DFT results

- Ag2CrO4 (space group Fddd): HSE06 calculated bandgap energy 1.7 eV [measured: Ag2CrO4 (Pnma): band gap = 1.75 eV]
- Al₃In₃SiS₈ (space group P4₂22): r2SCAN+rVV10 calculated bandgap energy 0.7 eV
- GaCuBa (space group P2₁3): r²SCAN calculated bandgap energy 0.0 eV
- Hg2Sb2O7 (space group Fd-3m): HSE06 calculated bandgap energy 1.5 eV